crystal & space group & system & method & remark & ordinary RH at 295 K (H ∥ a, low-field limit, negative if electron-like) [×10⁻¹⁰ m³/C] & ordinary part of the weak-field Hall coefficient at 295 K for H//c (RH < 0 if electron-like) [×10⁻¹⁰ m³/C] & 295 K ordinary Hall coeff. (low field, avg. over directions, − for electrons, + for holes) [×10⁻¹⁰ m³/C] \\
\hline
Be5Hf & P6/mmm, #191 & r2SCAN structure & PBEsol + Boltzmann transport with a constant relaxation time & the same calculation in r2SCAN missed its lab check on Hall coefficients for a constant mean free path & 6.96 & 10.1 & 8.02 \\